{"compound": "Be8PbGe7P16", "space_group": "P-4", "system": "(112) surface", "method": "r2SCAN", "E_surf [J/m²]": 1.10}